formula, space group, theory, formation energy [eV per atom]
Pb3Lu6O2, "I4/mmm, no. 139", LDA, -1.47
ZnAuZr2, "P4/mmm, no. 123", r²SCAN, -0.40